DFT results

PBE predicts that the (10-10) surface of NaHg2 (P6/mmm) (4.5 Å film) has a work function Φ of 3.40 eV.

PBE+D3(BJ) predicts that the (0001) surface of trigonal Te (P3121) (9.9 Å film) has a work function Φ of 4.38 eV. In experiments on Te (P3121), the work function is 4.7 eV (contact potential).